antipolar orthorhombic (Pbca) HfO2 with Y on 6.25% of the cation sites and F on 3.12% of the anion sites, stress-free, one quasi-random Hf30Y2O62F2 cell by HSE06 on r2SCAN+rVV10 geometries (remark: not checked against measurements) => ΔE vs. Pca2_1 -10.6 meV per formula unit
bond-breaking step that turns adsorbed COH into adsorbed CO plus hydrogen adatom on Al/Co-terminated CoAl(110) by r2SCAN+rVV10//rev-vdW-DF2 (remark: not checked against measurements; the slab's lower magnetic state isn't used) => surface reaction energy ΔE, each adsorbate in its own cell -1.36 eV
(11-22) twin boundary in WC-type WC by r2SCAN + Landauer transport (remark: this method missed its lab check on pure metals' clean boundaries) => area-specific resistance 5.04 fΩ m², electron reflection coefficient R (mean) 57.7 %, G/A (Landauer) 0.1144 ×10¹⁵ S/m²
a free-standing (110) film of 8 cation layers cut from polar orthorhombic (Pca21) HfO2, polar axis c, with 3 × (O replaced by 2 F) on each face per 36 Å² cell by LDA on r2SCAN+rVV10 geometries (remark: not checked against measurements; it may have no barrier to the lower form; only metastable) => E_surf (mean of both faces, relative to the crystal and free HF and H2O at 0 K) -0.98 J/m^2, excess energy over the bulk monoclinic (P21/c) polymorph and free HF and H₂O molecules at 0 K -230.6 meV per cation, ΔE per O → 2 F exchange vs. the bare slab (HF in, H₂O out, negative if favorable) -2.166 eV, absolute vacuum-level difference between the two surfaces 0.00 eV
Al(CH₃)₃ adsorbed on the Mo(111) surface by detailed balance with unit sticking on RPBE//rev-vdW-DF2 (remark: the same calculation in rev-vdW-DF2 missed its lab check on binding energies; some starts fell apart, so it may be short-lived) => log10 of the thermal desorption rate constant k_des in s⁻¹ at 200 °C -0.2, log10 of the thermal desorption rate constant k_des in s⁻¹ at 300 °C 3.1, log10 of the thermal desorption rate constant k_des in s⁻¹ at 400 °C 5.5
solution-phase reaction B(OH)₂(NHBH₂) + HF → BH₂(NH₂) + BF(OH)₂ (solvent: water), in pure water, 1 M undissociated molecules, continuum solvation only by DLPNO-CCSD(T)/CBS//B3LYP-D4 plus ωB97M-V/SMD solvation (remark: ωB97M-V favors borates' fluorination far too much, to judge by measurements; the continuum hydrates HF too weakly) => reaction free energy at 25 °C -57.8 kJ/mol
OH-terminated amorphous Al₂O₃ (7.2 OH nm⁻²), reaction [C2H5O]* + Mo(PhEt)2 → [C2H5O]Mo(PhEt)* + PhEt (Mo(PhEt)2 = bis(ethylbenzene)molybdenum) at a full inhibitor layer of ethanol (bound by EtOH + OH* → C2H5O* + H2O; 5.4 per nm²), A = 1.11 nm², P = 10 Pa by transition-state theory on HSE06-D3(BJ)//r2SCAN+rVV10 (remark: not checked against measurements; an unconfirmed saddle; crowded by its periodic images; one patch of a glass that a learned potential made; the slab has a lower form; with estimated vibrations) => Arrhenius activation energy of the reaction from the adsorbed state at 250 °C 3.00 eV, base-10 logarithm of the unimolecular rate constant from the adsorbed state in s⁻¹ at 250 °C -16.7
hydrogen-terminated silicon (100)-(2×1) with singly capped dimer atoms and 3.4 × 10¹⁴ cm⁻² of chlorine in place of hydrogen, recoil ejection of Cl from the surface, one trajectory with 5.028 eV imparted along the outward normal to the topmost atom, Cl, held to the surface by 1 Cl-Si bond, 1.18 nm² surface cell at 0 K by r2SCAN molecular dynamics => magnetisation integrated within the Cl's atomic spheres at t = 10.18 fs 0.00 μ_B, magnetisation integrated within the Cl's atomic spheres at t = 22.56 fs 0.00 μ_B, magnetisation integrated within the Cl's atomic spheres at t = 37.96 fs 0.00 μ_B, magnetisation integrated within the Cl's atomic spheres at t = 55.56 fs 0.36 μ_B, magnetisation integrated within the Cl's atomic spheres at t = 79.76 fs 0.47 μ_B
Al(CH₃)₂Cl* + RuF₅* → Al(CH₃)₂ClF* + RuF₄* on RuAl(100) (Al termination) by rev-vdW-DF2 => Ru-F bond length in the transition state (breaking bond) 2.79 Å, Al-F bond length in the transition state (forming bond) 3.81 Å, modulus of the imaginary harmonic frequency of the transition structure on a rigid slab 186 cm^-1, net QTAIM charge on the adsorbate in the transition state -3.70 e, ΔZPE‡ (forward) -0.04 eV
H/Si(001)-(2×1), H-covered everywhere but the reaction site, reaction SnH4(g) → SnH3* + H* (dissociative adsorption) at the two atoms of one dimer (bare Ge and bare Ge), 2.36 nm² surface cell by r2SCAN+rVV10 => zero-point vibrational contribution to the activation energy out of the adsorbed precursor state -0.01 eV, ΔE_ZPE of the TS with respect to the separated reactants 0.02 eV, ΔZPE_ads before reaction 0.04 eV, zero-point correction to ΔE_rxn, from the separated reactants to the product 0.06 eV
gas-phase reaction between WOF₄ and CH₃ yielding WOF₃ and CH₃F by abstraction by transition-state theory with Eckart tunneling on PW6B95-D3(BJ)//ωB97X-D3(BJ) (remark: not checked against measurements; strong spin-orbit coupling is left out) => log₁₀ of the rate coefficient in cm³ molecule⁻¹ s⁻¹ at 100 °C in the high-pressure limit -22.5, log₁₀ of the rate coefficient in cm³ molecule⁻¹ s⁻¹ at 200 °C in the high-pressure limit -20.3, log₁₀ of the rate coefficient in cm³ molecule⁻¹ s⁻¹ at 300 °C in the high-pressure limit -18.9, log₁₀ of the rate coefficient in cm³ molecule⁻¹ s⁻¹ at 400 °C in the high-pressure limit -17.9
OH-terminated amorphous SiO₂ (4.1 OH nm⁻²), reaction O-H* + Mo(cht)(CO)3 → O-Mo(CO)3(cht·H)* (Mo(cht)(CO)3 = tricarbonyl(cycloheptatriene)molybdenum) at a full inhibitor layer of (dimethylamino)trimethylsilane (bound by SiMe3(NMe2) + H* → SiC3H9* + C2H7N; 2.8 per nm²), less one molecule per cell,, 1.45 nm² supercell by r2SCAN+rVV10 (remark: not checked against measurements; from a constrained structure, not a true saddle; one patch of a glass that a learned potential made; the slab has a lower form) => energy of the transition state with respect to the separated reactants 0.68 eV, energy barrier with respect to the adsorbed state 1.44 eV, shift of the transition-state energy by the inhibitor, inhibited less uninhibited surface, each at its best site 0.63 eV
acid hydrolysis of the Ta–O bond in the Ta₂O₅ cluster model TaO(OH)₂-OTaO(OH)₂ by aqueous H₃O⁺, hydrolysis reaction, 2 additional explicit waters, etchant concentration 1 mol/L by ωB97M-V/C-PCM//B3LYP-D4 (remark: this method missed its lab check; includes the metal's uptake of water; the metal may hold too few waters; forms with a further bridge, which can be much lower, were left out) => ΔG of the reactant complex vs. separated reactants (25 °C) -84.6 kJ/mol, ΔG‡ (Ta–O cleavage, 25 °C, vs. separated reactants) 7.1 kJ/mol, ΔG_PC relative to isolated reactants (T = 25 °C) -46.7 kJ/mol
(Ca, Ge)-codoped AlN in the rocksalt structure (12.5% and 12.5% of cation sites, respectively), zero external stress, random alloy modelled by one Al₃₆Ca₆Ge₆N₄₈ SQS by HSE06 on r2SCAN+rVV10 geometries (remark: the same calculation in r2SCAN+rVV10 missed its lab check) => energy relative to the wurtzite phase 415.1 meV per formula unit
the gas-phase dissociative ionization e⁻ + WF3Cl2 → WF3Cl + Cl⁺ + 2 e⁻ by r2SCAN-D4//ωB97X-D3(BJ) (remark: not checked against measurements; a ground state's spin is unsure) => 0 K thermochemical limit for the reaction 16.63 eV
the reaction Ru(PhEt)(chd)* → Ru(chd)* + PhEt* on Ru(0001), PhEt: ethylbenzene, chd: 1,3-cyclohexadiene by harmonic transition-state theory on optB88-vdW//rev-vdW-DF2 (remark: the same calculation in rev-vdW-DF2 missed its lab check on barriers; the path may rise further; only an estimate, as no saddle converged) => decadic logarithm of the forward rate coefficient in s⁻¹ at 200 °C 0.6, decadic logarithm of the forward rate coefficient in s⁻¹ at 300 °C 2.9, decadic logarithm of the forward rate coefficient in s⁻¹ at 400 °C 4.6, log10 of the site-normalized backward rate constant in s⁻¹ at unit coverages, 300 °C -19.2, common logarithm of the reaction probability per molecule striking the surface from the gas at 300 °C 0.0